First-principles data

| Compound | Space group | Method | Result |
|---|---|---|---|
| Rb2(NH3)2C2 | C2/m | r2SCAN meta-GGA | cell volume per atom 12.5 Å³/atom |
| Na₂TlSbS₄ | #114 | r2SCAN+rVV10 | hole effective mass in the ab plane 1.3 m₀; hole effective mass along the c axis 1.4 m₀ |